DFT results

Compound  Space group  Method  Formation energy per atom [eV atom⁻¹]
Re3Te4Br  P-1  r2SCAN+rVV10  -0.24
C12H8Cu3N14O6  P-1  r2SCAN+rVV10  0.01
FrCmCl₄  P-1  r2SCAN+rVV10  -2.54
Cs2Cd2O3  P21/c  DFT (r2SCAN)  -1.23